1. Hf1 O4 Zr1 (space group Pc), Al incorporated on the Hf sublattice, polar orthorhombic phase, Hf and Zr in alternate (001) planes, charge -1, C1 symmetry: r2SCAN Al–O separation averaged over 3 neighbours of the defect's aluminum atom (96-site supercell, single-k-point sampling) 1.926 Å, net integrated spin magnetization 0 Bohr magnetons